Simulation summary

optB88-vdW//rev-vdW-DF2 gives the dissociation of adsorbed NH into adsorbed H and N atoms on the Si-terminated (021) surface of C49-TiSi2 (lattice constants a < c < b) (remark: not checked against measurements) a reaction energy (each species adsorbed separately) of -0.07 eV.

RPBE//rev-vdW-DF2 gives CH4* → CH3* + H* on Rh(111) already carrying 4.0 × 10¹⁴ CHC/cm² (simulation cell of 1.01 nm² in the surface plane) (remark: not checked against measurements; the surface itself rearranges; the layer rearranges into a lower form than its reference) a reaction energy (each species adsorbed separately) of 0.58 eV.

RPBE//rev-vdW-DF2 gives the reaction Mo(CO)2* → Mo(CO)* + CO* on Mo(321) (remark: this method puts whole depositions too far uphill) a reaction energy (each species adsorbed separately) of 0.34 eV.

RPBE//rev-vdW-DF2 gives the reaction Ta(N(CH3)2)5(NH)* → Ta(N(CH3)2)5* + NH* on N-terminated ε-TaN(10-11) (remark: this method puts whole depositions too far uphill) a reaction energy (each species adsorbed separately) of -0.84 eV.

optB88-vdW//rev-vdW-DF2 gives the reaction Ru(chd)(CO)3* → Ru(cyclo[CH2CHCHCHCHCH])(CO)3* + H* on Ru(0001) precovered with 10.1 O per nm² (1.59 nm² cell, chd: 1,3-cyclohexadiene) (remark: this method puts whole depositions too far uphill) a reaction energy (each species adsorbed separately) of -0.04 eV.

rev-vdW-DF2 predicts that the surface reaction CH3C_ads → CH3_ads + C_ads at the Ni/Si-terminated (111) surface of NiSi (remark: not checked against measurements; the surface itself rearranges) has a reaction energy (each species adsorbed separately) of -0.04 eV.

r2SCAN+rVV10 gives the reaction RuCpEt(CO)2 → Ru(C5H5)Et(CO)* + CO (RuCpEt(CO)2 = dicarbonyl(cyclopentadienyl)(ethyl)ruthenium) on hydroxylated m-ZrO2(-111), bridging OH coverage 4.5 nm⁻² (lateral cell area: 1.33 nm²) (remark: not checked against measurements) a reaction energy (from the separated reactants to the adsorbed products) of -0.13 eV, a reaction energy (from the separated reactants to the separated products) of 0.39 eV and a desorption energy of the gaseous product of 0.52 eV.

HSE06-D3(BJ)//r2SCAN+rVV10 gives the reaction MoCl5 → MoCl4* + Cl* at a full inhibitor layer of butanoic acid (bound by nPrCOOH + OH* → C4H7O2* + H2O; 4.5 per nm²), less one molecule per cell, on amorphous Al2O3 with 7.2 OH/nm² (lateral cell area: 1.11 nm²) (remark: not checked against measurements; one patch of a glass that a learned potential made; the reference layer relaxed to a lower form; the slab has a lower form) a reaction energy (from the separated reactants to the adsorbed products) of -0.28 eV.

optB88-vdW//rev-vdW-DF2 predicts that the elementary step CCN* → CN* + C* on RuAl(100) with Al termination (remark: not checked against measurements) has a reaction energy (each species adsorbed separately) of 0.73 eV.

rev-vdW-DF2 gives the reaction CNH* → CN* + H* on Mo/Si-terminated tetragonal MoSi2(110) (remark: not checked against measurements) a reaction energy (each species adsorbed separately) of 0.33 eV.

RPBE//rev-vdW-DF2 gives the reaction AlCl3* + CuI* → AlCl3I* + Cu* on Al-terminated θ-CuAl2(001) (remark: this method puts whole depositions too far uphill; the surface itself rearranges) a reaction energy (each species adsorbed separately) of 0.62 eV.

rev-vdW-DF2//r2SCAN+rVV10 gives the etch step (*Si)2SiCl2 → the surface without it + SiCl2(g) (SiCl2 leaving; once the site has reacted with 1 HCl) on Si(111) with every top Si atom bearing a single Cl (lateral cell area of 1.15 nm²) (remark: not checked against measurements; includes the strain of a crowded layer) a reaction energy (to the adsorbed products, before desorption) of 1.30 eV.